{"compound": "Ca2 Se1 Sr1 Te2", "space_group": "C2/m", "method": "optB88-vdW", "hole effective mass (harmonic mean over directions) [m₀]": 0.369}